Calculated properties

elementary step HCHO* → HCO* + H* on Br-covered Mo(110) with 6.2 preadsorbed Br atoms per nm², surface cell area 1.12 nm² | optB88-vdW//rev-vdW-DF2 (remark: not checked against measurements) | energy change of the surface reaction, each species adsorbed on its own: -0.61 eV
reaction WF$_{6}$(g) + 2 NH$_{3}$(g) → W(s) + N$_{2}$(g) + 6 HF(g) | CCSD(T) with measured sublimation enthalpies | 298 K reaction enthalpy: 2.73 eV
shorted FeCAP made of (001)-oriented Pca21 Hf$_{0.5}$Zr$_{0.5}$O$_{2}$ and (111)-oriented, titanium-terminated TiN electrodes, NaCl-type TiN strained onto a cation-ordered film of 10 cation planes, sharp-interface monodomain model, polarization relative to the cubic CaF₂-type structure | PBEsol with a finer k-mesh on r2SCAN+rVV10 geometries (remark: the same calculation in r2SCAN+rVV10 missed its lab check; includes any change in the interface's bonding) | ferroelectric modulation of the electron barrier height (polarisation away from minus towards the electrode): 0.38 eV
elementary step HCOOH* → CHOH* + O* on Cl-covered Ru(0001) with 5.9 preadsorbed Cl atoms per nm², surface cell area 1.02 nm² | rev-vdW-DF2 (remark: this method missed its lab check on clean surfaces' barriers; any barrier to entering the layer is left out) | apparent activation barrier, referenced to the gas-phase reactant: 0.22 eV
α-arsenic telluride, substitutional calcium on the arsenic site ($\mathrm{Ca_{As}}$), Wyckoff 4i, first shell of 3 Te, mean neighbour distance 2.67 Å, at the chemical-potential limit most favourable to the defect (Ca: -3.83 eV, As: -0.02 eV, zero = pure element) | r2SCAN+rVV10 with HSE06 band edges (remark: not checked against measurements) | formation energy E$_{f}$ of the defect with charge +1 for a Fermi level at the top of the valence band: 1.06 eV | formation energy E$_{f}$ of the defect with charge -1 for a Fermi level at the top of the valence band: 1.14 eV | formation energy (E$_{F}$ = E$_{g}$/2): 0.76 eV
dried amorphous SiO$_{2}$ surface with strained, exposed Si and a free OH density of 1.4 nm⁻², surface Si atom (bonded to 4 O, and to C of the adsorbate; 1.4 Å below the adsorbate-free surface's top heavy atom) beside intact adsorbed HfCp2Me2, coverage = 0.69/nm2 | r2SCAN ΔSCF on r2SCAN+rVV10 geometries (remark: its lab check passed, but had no case like this; one small patch, and a learned potential made the glass; the surface is metastable, as it has a lower form; partly dissociated, with a bond stretched by over 18%; at best metastable, as a reacted form is lower) | binding energy E$_{b}$ of the silicon 2p3/2 level with respect to the vacuum level of the surface without adsorbates (calibrated to one measured line): 108.53 eV | ΔBE(Si 2p3/2) vs. the substrate peak: -0.28 eV | Si 2p3/2 BE shift from the substrate line (initial-state part only): 0.25 eV | final-state term of ΔE$_{B}$(Si 2p3/2) relative to the substrate peak: -0.53 eV
reaction 2 Ni(iPr-dad)2(g) + 3 [Al(CH3)2Cl]2(g) → Ni2Al3(s) + 3/2 AlCl3(g) + 3/2 AlCl(g) + 12 CH3CCH(g) + 8 HCN(g) + 22 H2(g), iPr-dad: 1,4-diisopropyl-1,4-diazabutadiene | RPBE//rev-vdW-DF2 (remark: this method missed its lab check, putting depositions too far uphill) | ΔE$_{el}$ for the reaction: 40.71 eV | free energy change of the reaction at 200 °C, 1 bar of each gas: 7.30 eV | free energy change of the reaction at 300 °C, 1 bar of each gas: 1.58 eV | free energy change of the reaction at 400 °C, 1 bar of each gas: -4.16 eV
Si(110):H, one H on each top Si atom, after substituting I for 4.8 H per nm², removal of one surface atom as SiI2(g), 1.25 nm² surface cell | RPBE//r2SCAN+rVV10 (remark: not checked against measurements; an upper bound) | removal energy at the easiest site found, with any ligands taken from the surface: 2.60 eV
otherwise H-covered 4H-SiC(11-20), reaction SiH3CH3(g) → SiH2CH3* + H* (dissociative adsorption; SiH2CH3 goes to the C atom and H to the Si atom) at two bonded surface atoms (bare Si and bare C), 1.07 nm² cell | rev-vdW-DF2//r2SCAN+rVV10 (remark: r2SCAN+rVV10 missed its lab check on barriers) | activation energy from the adsorbed state: 0.26 eV | transition state energy E$_{TS}$ referenced to the non-interacting reactants: -0.31 eV | energy barrier in the reverse direction: 2.28 eV | overall energy barrier (largest rise from any state to a subsequent one): 0.26 eV
the gas-phase dissociation ScCl3(NCMe)⁻ (rearranged) → ScCl3⁻ + MeCN, NCMe: acetonitrile | ωB97M-V//ωB97X-D3(BJ) (remark: not checked against measurements) | ΔE$_{diss}$(0 K): 0.89 eV
CdTe (F-43m) with Cu replacing 6.25% of the Cd atoms (9.0×10²⁰ cm⁻³), neutral dopants in a periodic supercell, lattice constants fixed at the undoped r2SCAN+rVV10 values, without SOC | TASK on r2SCAN geometries (remark: not checked against measurements) | energy of the VBM above the Fermi level for the undoped host at the same hole concentration, assuming rigid bands: 0.199 eV | rigid-band density of states at the Fermi level of the undoped host at the same hole concentration: 7.1e+21 per eV per cm³
a-SiC:H with 42 at.% H (modeled as Si$_{40}$C$_{44}$H$_{60}$), reaction Si-C + H2S → Si-SH + H-C of one molecule with one Si-C bond, at one 1.89 Å Si–C bond chosen for a low-energy product, with the attacked Si bonded to 4 C and the leaving C bonded to 1 H and 3 Si at 84°, 113° and 116° to the bond | transition-state theory on r2SCAN+rVV10 (remark: not checked against measurements; the glass is a bond-switching model; may be several orders of magnitude too high; the highest of 2 saddles; rough, as the saddle's unstable mode wasn't resolved; no tunnelling or back reaction) | log10 of the rate constant in s⁻¹ from the pre-reaction complex at 25 °C: -16.2 | log10(r/s⁻¹) for the per-bond rate r at 25 °C and an equilibrium gas pressure of 1 bar: -28.2
amorphous In-Zn mixed oxide with a molar In-to-Zn ratio of 2:1, Zn atom (bonded to 5 O at 1.98 to 2.40 Å), non-defective cell, melt-quench realization 4 | r2SCAN with semicore states (remark: such values missed their lab check; a learned potential made the glass) | ⁶⁷Zn quadrupolar coupling constant C_Q: -18.0 MHz
zincblende gallium arsenide [F$\bar{4}$3m, no. 216], substitutional tungsten on the gallium site ($\mathrm{W_{Ga}}$), ground-state configuration in each charge state | DFT (r2SCAN) (remark: the spin is unsure) | relaxation volume of the defect with charge 0: 3.4 Å3 | lowest (most negative or least positive) strain derivative of the formation energy among defect orientations, (001) biaxial tension, q = 0: -26 meV/% | upper bound over defect orientations of the formation energy change per unit tensile biaxial strain in the (001) plane, defect charge 0: -2 meV/% | lowest slope of formation energy vs. tensile strain among defect orientations, uniaxial stress along [110], charge 0: -13 meV/% | strain derivative of the defect formation energy for uniaxial stress along [110] (tensile strain positive), charge state 0, maximum over defect orientations: -1 meV/%
adsorbed Ta(CH$_{3}$O)$_{5}$(NH$_{2}$) on ε-TaN(10$\bar{1}$1) (N termination) | RPBE//rev-vdW-DF2 (remark: the same calculation in rev-vdW-DF2 missed its lab check; some starts fell apart, so it may be short-lived) | ΔE$_{form}$, energy zero set by solid Ta and CH$_{4}$, H$_{2}$O, NH$_{3}$ and H$_{2}$ gases: 2.09 eV
Ge(100)-(2×1), with one OH and one H on each dimer, and every OH on the same side of the row, Cl atom (in Cl5Si2; bonded to Si; one of 5 alike) of the adsorbed product of the step O-H* + Si2Cl6 → O-Si(SiCl3)Cl2* + HCl (SiCl3 = trichlorosilyl), coverage 0.78 per nm² | PBEsol ΔSCF on r2SCAN+rVV10 geometries (remark: its lab check passed, but had no case like this; the product may have lower forms) | binding energy E$_{b}$ of the chlorine 2p3/2 level with respect to the vacuum level of the surface without adsorbates (calibrated to one measured line): 205.23 eV